single Br-for-Co substitution 0.2 Å under the mixed Al–Co termination of CoAl(110), Br shifts off the site during geometry optimization by rev-vdW-DF2 → Δz of Br from the topmost clean-surface atoms (positive outward) 1.69 Å, off-site displacement of Br 2.31 Å, shortest Br–Co distance 2.43 Å, shortest Br–Al distance 2.70 Å, Bader charge on Br -0.66 e, maximum host-atom displacement Δr_max 0.11 Å
gaseous RuOI, name: iodooxoruthenium by PBE0-D3(BJ)//ωB97X-D3(BJ) (remark: not checked against measurements; a ground state's spin is unsure; probably a little low, as the bonds to iodine come out too short) → EA (vertical) 2.04 eV
conversion of adsorbed CH₃OH and adsorbed oxygen into adsorbed CH₃O and adsorbed OH on W(110) by harmonic transition-state theory on RPBE//rev-vdW-DF2 (remark: a lower minimum lies just before the saddle) → log₁₀(k_1/s⁻¹), forward step, per site with θ = 1 for each adsorbed reactant, T = 200 °C 7.9, log₁₀(k_1/s⁻¹), forward step, per site with θ = 1 for each adsorbed reactant, T = 300 °C 8.6, log₁₀(k_1/s⁻¹), forward step, per site with θ = 1 for each adsorbed reactant, T = 400 °C 9.2
α-cristobalite SiO₂(101) with 4.9 single Si-OH groups per nm², reaction O-Hf(C5H5)(NMe2)2* + NH3 → O-Hf(NH2)(NMe2)2* + CpH (co-reactant's ligand exchange; following O-H* + HfCp(NMe2)3 → O-Hf(C5H5)(NMe2)2* + HNMe2; the grafted Hf is bonded to one O of the surface), 1.63 nm² supercell by RPBE//r²SCAN+rVV10 (remark: not checked against measurements) → binding energy before reaction (negative if bound) -0.33 eV, reaction energy ΔE, separated reactants → separated products 0.37 eV, E(separated products, best site found) − E(separated reactants) 0.10 eV, reaction energy ΔE, separated reactants → adsorbed products (before desorption) 0.52 eV, E_des of the gaseous product -0.14 eV
OH-terminated amorphous TiO₂ (4.1 OH nm⁻²), reaction O-H* + SiMe2(NMe2)2 → O-SiMe2(NMe2)* + HNMe2 (SiMe2(NMe2)2 = bis(dimethylamino)dimethylsilane), in-plane cell area 1.46 nm², pressure of the gas 10 Pa by transition-state theory on r²SCAN+rVV10 (remark: not checked against measurements; one patch of a glass that a learned potential made) → Arrhenius desorption energy E_des of the gaseous product, T = 250 °C 0.52 eV, base-10 logarithm of the Arrhenius A factor for release of the gaseous product from the surface, in s⁻¹, at 250 °C 15.9, 250 °C desorption rate constant of the gaseous product, as log10(k/s⁻¹) 10.8
amorphous In-Zn mixed oxide with a molar In-to-Zn ratio of 1:2, In atom (neighbours O at 2.06, 2.08, 2.17, 2.20 and 2.22 Å; nearest metal Zn at 2.91 Å; 3.12 Å from the defect) at interstitial H (charge 0; as H on metal; nearest metals Zn at 1.8 Å, Zn at 1.8 Å, In at 3.0 Å, In at 3.1 Å and Zn at 3.2 Å) by HSE06 on r²SCAN geometries (remark: a learned potential made the glass; the structure isn't a minimum in HSE06; this method's Ga and In couplings were 30 to 70% too small in two measured radicals; the isotropic part lacks core polarization; this form is never the stable one in HSE06) → ¹¹⁵In hyperfine tensor average (A_xx + A_yy + A_zz)/3 -20.2 MHz, principal value of A(¹¹⁵In) with the smallest magnitude -19.7 MHz, ¹¹⁵In hyperfine coupling tensor principal component (intermediate in magnitude) -20.4 MHz, principal hyperfine parameter A_ii of ¹¹⁵In (largest in magnitude) -20.7 MHz
Al₃Sc [Pm3̄m], L12-ordered, fully relaxed [110] tensile test by PBEsol (remark: the same calculation in r2SCAN missed its lab check) → ideal tensile strength (ITS, first local maximum in true stress) 10.3 GPa
the gas-phase reaction BiBr2 → BiBr + Br by PBE0-D3(BJ) → reactant Bi-Br distance to the leaving group 2.575 Å, total Wiberg-Mayer bond order to the dissociating ligand 0.97, relaxed force constant of the bond that breaks 172 N/m, sum of Bader atomic charges over the leaving ligand in the reactant -0.46 e, electronic dissociation energy with fragments kept at their geometries in the reactant 277 kJ mol⁻¹